Computed values

Formula, Symmetry, System, Method, Remark, DOS within ~0.4 eV of EF [states/eV per atom]
Ti5Mo2C3N4, Cm, -, DFT (LDA), -, 0.416
Mg2Pt, #180, -, DFT (PBE), -, 0.351
MoCu5, #167, -, DFT (PBE), -, 0.760
TiSn3Se8, C2/m, +1% biaxial strain in the (100) plane, r2SCAN+D3(BJ), doubtful, 0.169
NiCu7In4, P-3m1, at 12 GPa, DFT (LDA), -, 0.246
W2TeO9, P4/mmm, "+2% biaxial strain in the (001) plane, other dimensions held", rev-vdW-DF2, -, 0.171
Sn4PtTe10, P-3m1, at 8 GPa, DFT (r2SCAN), -, 0.424
Ba2CaPb3O9, #164, -, SCAN, -, 0.384